Q: What does r²SCAN+U give for Ba6Ni3Sc2IrO18 [P3m1]?
A: The gain of a spin spiral over the lowest collinear order is 2.4 meV per magnetic atom, the period of the spin spiral is 9 Å, the angle from collinear of the spiral's nearest spins that turn is 60 ° and the twist of the spin spiral is 420 ° per nm.

Q: What does DFT (r2SCAN) give for Mn5Hg [C2/m]?
A: The shear modulus is 49 GPa and the Young's modulus is 122 GPa.

Q: What does r²SCAN+rVV10 give for In5BiSb3As [R3m]?
A: The formation energy is -0.2 eV per atom.

Q: What does r²SCAN+U give for GaV2O4 [C2/c]?
A: The formation energy is -2.4 eV per atom.